Simulation summary

r²SCAN predicts that the (110) surface of Ti3Co2Al (space group P4/mmm) (8.0 Å film) (remark: doubtful) has an electronic DOS in a window of about ±0.2 eV centered on the Fermi energy of 0.697 states/eV per atom, a spin polarization near EF of 11.36 % and a maximum site-projected spin moment of 0.913 Bohr magnetons.
r²SCAN gives the Sr₂Pd₂Ga (100) surface (space group Immm, orthorhombic) (8.6 Å thick film) an electronic DOS in a window of about ±0.2 eV centered on the Fermi energy of 0.615 states/eV per atom.
HSE06 gives the VAu₃ (100) surface (space group P4/nmm, tetragonal) (7.8 Å thick film) an electronic DOS in a window of about ±0.2 eV centered on the Fermi energy of 0.390 states/eV per atom.
HSE06 predicts that the Nb₂W₂Mo₃ (100) surface (space group C2/m, monoclinic) (5.0 Å thick film) has an electronic DOS in a window of about ±0.2 eV centered on the Fermi energy of 0.928 states/eV per atom.
BEEF-vdW predicts that the CoNbGe₂ (101) surface (space group P4/nmm, tetragonal) (13.5 Å thick film) has an electronic DOS in a window of about ±0.2 eV centered on the Fermi energy of 0.607 states/eV per atom.
vdW-DF2 predicts that the AuSn₂ (001) surface (space group C2/c, monoclinic) (10.7 Å thick film) (remark: doubtful) has an electronic DOS in a window of about ±0.2 eV centered on the Fermi energy of 0.512 states/eV per atom.
r²SCAN predicts that the TiAl3-type VPt₃ (100) surface (7.7 Å thick film) has an electronic DOS in a window of about ±0.2 eV centered on the Fermi energy of 0.902 states/eV per atom, a spin polarization near EF of 34.36 % and a maximum site-projected spin moment of 1.599 Bohr magnetons.
r²SCAN gives a (110)-oriented film of TiRuRhZn (thickness ≈ 9 Å, Ag substituted for the outermost Rh) an electronic DOS in a window of about ±0.2 eV centered on the Fermi energy of 0.580 states/eV per atom.
HSE06 predicts that the (11-20) surface of Ti4GaC2As (space group P-6m2) (4.6 Å film) has an electronic DOS in a window of about ±0.2 eV centered on the Fermi energy of 0.273 states/eV per atom.
r²SCAN gives the (110) surface of Ta5WMo4 (space group P4/mmm) (6.8 Å film) (remark: doubtful) an electronic DOS in a window of about ±0.2 eV centered on the Fermi energy of 0.915 states/eV per atom.
HSE06 predicts that the LaZnAsN (112̄0) surface (space group R3m, rhombohedral) (7.9 Å thick film) has an electronic DOS in a window of about ±0.2 eV centered on the Fermi energy of 0.369 states/eV per atom.
OFR2 gives Ti2Pd2Ag (space group P4/mbm) an electronic DOS in a window of about ±0.2 eV centered on the Fermi energy of 0.868 states/eV per atom.